Within r2SCAN, MgCu4ZnAl2 (P4/mmm) is found to have a mean Mg Bader volume of 5.2 Å^3, a mean Cu Bader volume of 17.2 Å^3, a mean Zn Bader volume of 12.4 Å^3 and a mean Al Bader volume of 9.8 Å^3.

Li2PuSbS4 (P2/m) was studied in r2SCAN, where its mean Li Bader volume equals 4.0 Å^3, its mean Pu Bader volume equals 20.0 Å^3, its mean Sb Bader volume equals 19.8 Å^3 and its mean S Bader volume equals 30.1 Å^3.

Within r2SCAN, Sc6GaSi2 (Immm) is found to have a mean Sc Bader volume of 15.5 Å^3, a mean Ga Bader volume of 35.8 Å^3 and a mean Si Bader volume of 27.9 Å^3.

Within r2SCAN, CaBi2SnO6 (R3) is found to have a mean Ca Bader volume of 11.5 Å^3, a mean Bi Bader volume of 19.6 Å^3, a mean Sn Bader volume of 10.4 Å^3 and a mean O Bader volume of 14.5 Å^3.

Within r2SCAN, Rb2Al2P2O (C2/m) is found to have a mean Rb Bader volume of 26.4 Å^3, a mean Al Bader volume of 5.5 Å^3, a mean P Bader volume of 37.7 Å^3 and a mean O Bader volume of 19.2 Å^3.

Mg5Ga2Sn (I4/mcm) was studied in r2SCAN, where its mean Mg Bader volume equals 8.2 Å^3, its mean Ga Bader volume equals 37.5 Å^3 and its mean Sn Bader volume equals 55.1 Å^3.

Within r²SCAN+U, NaNi2AtO6 (R3) is found to have a mean Na Bader volume of 7.5 Å^3, a mean Ni Bader volume of 9.1 Å^3, a mean At Bader volume of 11.9 Å^3 and a mean O Bader volume of 13.1 Å^3.

YAu4Bi (F-43m) was studied in r2SCAN, where its mean Y Bader volume equals 16.0 Å^3, its mean Au Bader volume equals 21.1 Å^3 and its mean Bi Bader volume equals 26.7 Å^3.

Sc11Mg9Zn4 (Cmmm) was studied in r2SCAN, where its mean Sc Bader volume equals 16.3 Å^3, its mean Mg Bader volume equals 20.8 Å^3 and its mean Zn Bader volume equals 35.8 Å^3.

Bi4Ti3O12 (Aea2) was studied in r2SCAN, where its mean Bi Bader volume equals 17.7 Å^3, its mean Ti Bader volume equals 7.1 Å^3 and its mean O Bader volume equals 12.8 Å^3.

Within r2SCAN, LaFe9Si4 (I4/mcm) is found to have a mean La Bader volume of 20.4 Å^3, a mean Fe Bader volume of 12.0 Å^3 and a mean Si Bader volume of 15.3 Å^3.

BiIrO4 (P21/c) was studied in r2SCAN, where its mean Bi Bader volume equals 16.4 Å^3, its mean Ir Bader volume equals 11.7 Å^3 and its mean O Bader volume equals 11.9 Å^3.

YAuGa6 (P4/mmm) was studied in r2SCAN, where its mean Y Bader volume equals 17.9 Å^3, its mean Au Bader volume equals 23.1 Å^3 and its mean Ga Bader volume equals 18.6 Å^3.

Sc3RuGa3Si2 (P-62m) was studied in r2SCAN, where its mean Sc Bader volume equals 11.3 Å^3, its mean Ru Bader volume equals 21.9 Å^3, its mean Ga Bader volume equals 16.3 Å^3 and its mean Si Bader volume equals 23.7 Å^3.

Mg2Al (Cmcm) was studied in r2SCAN, where its mean Mg Bader volume equals 8.3 Å^3 and its mean Al Bader volume equals 43.5 Å^3.

Y6Co2Pd (Immm) was studied in r2SCAN, where its mean Y Bader volume equals 21.1 Å^3, its mean Co Bader volume equals 26.9 Å^3 and its mean Pd Bader volume equals 38.8 Å^3.

Sc6Zn2Al (Immm) was studied in r2SCAN, where its mean Sc Bader volume equals 16.3 Å^3, its mean Zn Bader volume equals 27.9 Å^3 and its mean Al Bader volume equals 39.0 Å^3.

Al2SbP (P-4m2) was studied in r²SCAN+rVV10, where its mean Al Bader volume equals 7.9 Å^3, its mean Sb Bader volume equals 45.0 Å^3 and its mean P Bader volume equals 37.1 Å^3.

Mg2VSbO6 (R3) was studied in r2SCAN, where its mean Mg Bader volume equals 4.7 Å^3, its mean V Bader volume equals 8.0 Å^3, its mean Sb Bader volume equals 9.1 Å^3 and its mean O Bader volume equals 13.2 Å^3.

Within r²SCAN+rVV10, K2LiTl3I6 (C2/m) is found to have a mean K Bader volume of 22.1 Å^3, a mean Li Bader volume of 4.7 Å^3, a mean Tl Bader volume of 34.3 Å^3 and a mean I Bader volume of 53.9 Å^3.

C12H11N3O3 (P-1) was studied in r²SCAN+rVV10, where its mean C Bader volume equals 9.1 Å^3, its mean H Bader volume equals 6.3 Å^3, its mean O Bader volume equals 16.1 Å^3 and its mean N Bader volume equals 15.5 Å^3.

Within r2SCAN, La3Mg7Ge4 (C2/m) is found to have a mean La Bader volume of 26.0 Å^3, a mean Mg Bader volume of 11.6 Å^3 and a mean Ge Bader volume of 41.7 Å^3.

Within r2SCAN, FeNi9Cu2 (P4/mmm) is found to have a mean Fe Bader volume of 9.9 Å^3, a mean Ni Bader volume of 10.9 Å^3 and a mean Cu Bader volume of 10.5 Å^3.

Li2LaAtO6 (R-3) was studied in r2SCAN, where its mean Li Bader volume equals 3.0 Å^3, its mean La Bader volume equals 19.7 Å^3, its mean At Bader volume equals 11.1 Å^3 and its mean O Bader volume equals 16.1 Å^3.

Mg4AuGa3 (P4/mmm) was studied in r2SCAN, where its mean Mg Bader volume equals 6.3 Å^3, its mean Au Bader volume equals 34.0 Å^3 and its mean Ga Bader volume equals 29.0 Å^3.

V4CrAl (C2/m) was studied in r2SCAN, where its mean V Bader volume equals 13.2 Å^3, its mean Cr Bader volume equals 15.4 Å^3 and its mean Al Bader volume equals 13.6 Å^3.

Sc2Zn (Cmcm) was studied in r2SCAN, where its mean Sc Bader volume equals 15.2 Å^3 and its mean Zn Bader volume equals 28.0 Å^3.

Within r²SCAN+rVV10, CsLiHgCl4 (P21/m) is found to have a mean Cs Bader volume of 36.5 Å^3, a mean Li Bader volume of 3.8 Å^3, a mean Hg Bader volume of 23.5 Å^3 and a mean Cl Bader volume of 33.0 Å^3.

LaAu8Al4 (I4/mmm) was studied in r2SCAN, where its mean La Bader volume equals 19.8 Å^3, its mean Au Bader volume equals 23.0 Å^3 and its mean Al Bader volume equals 7.6 Å^3.

Within r2SCAN, Sc8NiGa2 (C2/m) is found to have a mean Sc Bader volume of 15.8 Å^3, a mean Ni Bader volume of 34.8 Å^3 and a mean Ga Bader volume of 35.0 Å^3.

BaAuAl2 (Cmcm) was studied in r2SCAN, where its mean Ba Bader volume equals 29.4 Å^3, its mean Au Bader volume equals 37.5 Å^3 and its mean Al Bader volume equals 17.3 Å^3.

Within r2SCAN, Ti6FeAl2 (P-62m) is found to have a mean Ti Bader volume of 13.0 Å^3, a mean Fe Bader volume of 20.8 Å^3 and a mean Al Bader volume of 23.2 Å^3.